compound  symmetry  method  remark  result
orthorhombic SrCaBi3  Pnna  r2SCAN+rVV10  -  G 20.4 GPa; elastic modulus 52.6 GPa; lateral contraction ratio ν 0.29; crystal density 7.55 g/cc; modulus of hydrostatic compression 40.7 GPa; elastic anisotropy (universal index) 0.29
Sr3NbAs3O  Pnma  r2SCAN+rVV10  -  conduction-band effective mass along b 0.78 mₑ; effective electron mass in the a direction 1.0 mₑ; effective electron mass in the c direction 1.2 mₑ
orthorhombic Y3Zn3Ge2  Cmcm  r2SCAN meta-GGA  -  ρλ product along the least favorable axis 39.7 ×10⁻¹⁶ Ω m²
rhombohedral AgNiSe2  R-3m  r2SCAN meta-GGA  -  colour parameter L* 77; CIE a* -1; CIELAB b* (+ yellow, − blue) 9; C* value in CIELAB color space 9
hexagonal TbRhIn  P-62m  r2SCAN meta-GGA  -  first-neighbor distance r(Rh–In) 2.74 angstrom; first-neighbor distance r(Tb–Rh) 3.00 angstrom
C17H14O6  P-1  r2SCAN+rVV10  -  formation energy relative to the convex hull 246 meV per atom; E_coh per atom 5.18 eV/atom; crystal density 1.57 g/cc
hexagonal Cr3Fe3GeAs2  P-62m  r2SCAN meta-GGA  -  B_0 89 GPa
monoclinic C13H9NO2  P2_1  r2SCAN+rVV10  -  EFG V_zz (N) -7.63 ×10²¹ V/m²; asymmetry parameter of the electric field gradient at N 0.32; magnitude of e²qQ/h at the N site 3.77 MHz; N NQR frequency ν_NQR (highest line) 3.13 MHz
monoclinic Sr5Mn4O10(CO3)  Pm  r2SCAN+U  -  hydrostatic pressure coefficient of the energy gap 3.1 meV/GPa; calculated band-gap deformation potential dE_g/d ln V -0.36 eV; calculated hydrostatic deformation potential of the lowest direct gap (dE/d ln V) -0.53 eV; d ln M/d ln V 0.20; modulus of hydrostatic compression 118 GPa
half-Heusler ScPdSb  -  r2SCAN shifted to the HSE06 gap  -  n(0) 3.94; electronic contribution to the dielectric constant 15.6; index of refraction n for 589 nm light 4.48; direct absorption edge (α = 1 μm⁻¹) 1.42 eV; calculated onset–gap separation (E_onset − E_gap) 0.95 eV; direct absorption edge (α = 10 μm⁻¹) 1.48 eV
monoclinic BaYbI4  P2/m  r2SCAN meta-GGA  -  electronic band gap at the r2SCAN level without SOC 0.67 eV
trigonal NiCoAsO6  P-31c  r2SCAN+U  -  Drude plasma energy ħΩ_p 1.50 eV; rms band velocity at the Fermi level 1.44 ×10⁵ m/s; electrical resistivity times electron MFP 33.2 ×10⁻¹⁶ Ω m²; ω_p,min 1.28 eV; ħω_p (max) 1.86 eV; resistivity–mean free path product along the best axis 23.7 ×10⁻¹⁶ Ω m²
CaFeInO4  Cmcm  r2SCAN+U  -  occupation n_2p per O atom 5.1; occupied O 2p band center relative to the valence band maximum -2.09 eV
tetragonal Ti4Ru5Al  P4/mmm  r2SCAN meta-GGA  metallic, and in good metals electrons carry most of the heat  ratio of bulk modulus to shear modulus 1.94; longitudinal elastic wave velocity (v_l) 6.75 km/s; shear wave velocity 3.73 km/s; mean sound velocity v_m 4.15 km/s; Debye temperature T_D 511 K; glass limit of κ_lat 1.3 W/m·K
monoclinic Cs2Ag2NpTe4  C2/m  r2SCAN+rVV10  -  m_e* 3.70 mₑ
triclinic TlHS4  P-1  r2SCAN+rVV10  -  mean Bader effective charge Q_B of Tl 0.66 e; mean Bader effective charge Q_B of H 0.08 e; mean Bader effective charge Q_B of S -0.18 e
Y3Au  Pnma  r2SCAN meta-GGA  -  occupation n_4d per Y atom 2.0; occupied Y 4d band center relative to the Fermi level -1.29 eV; occupation n_5d per Au atom 9.5; occupied Au 5d band center relative to the Fermi level -5.25 eV
tetragonal Ag3Ni2F7  I4/mmm  r2SCAN+U  -  elastic tensor component C11 156 GPa; elastic tensor component C12 51.3 GPa; elastic tensor component C13 62.4 GPa; elastic tensor component C33 149 GPa; elastic tensor component C44 6.6 GPa; elastic tensor component C66 19.5 GPa
cubic ScMnPd2  Fm-3m  r2SCAN meta-GGA  -  occupation n_3d per Sc atom 1.8; occupied Sc 3d band center relative to the Fermi level -2.75 eV; occupation n_3d per Mn atom 5.4; occupied Mn 3d band center relative to the Fermi level -3.50 eV; occupation n_4d per Pd atom 9.3; occupied Pd 4d band center relative to the Fermi level -3.59 eV
tetragonal TaPt6Zn  P4/mmm  r2SCAN meta-GGA  -  imaginary part of the dielectric constant due to interband transitions at 3 eV 23; imaginary part of the dielectric constant due to interband transitions at 5 eV 8.5
Na2CeNpN4  P2/m  r2SCAN shifted to the HSE06 gap  -  n(0) 2.63; electronic contribution to the dielectric constant 6.90; index of refraction n for 589 nm light 2.89; birefringence in the long-wavelength limit 0.667; refractive-index anisotropy at 589 nm 0.835; direct absorption edge (α = 1 μm⁻¹) 2.43 eV
orthorhombic Sc2MgIr2  Immm  r2SCAN meta-GGA  -  spectral position of the reflectivity minimum 460 nm; minimum reflectance of the dip 46 %
tetragonal AgCuF4  I4/mcm  r2SCAN+U  -  mean Bader effective charge Q_B of Ag 1.25 e; mean Bader effective charge Q_B of Cu 1.44 e; mean Bader effective charge Q_B of F -0.67 e
Li4Tl3Sn  I4/mmm  r2SCAN meta-GGA  -  unscreened plasma energy of the conduction electrons 6.87 eV; minimum unscreened ħω_p over polarizations 6.06 eV; lowest bulk plasmon energy 10.77 eV; plasmonic figure of merit −ε′/ε″ at 633 nm 3.9; absorptance averaged over the solar spectrum in the opaque limit 10 %; daylight transmittance of a 10 nm film 34 %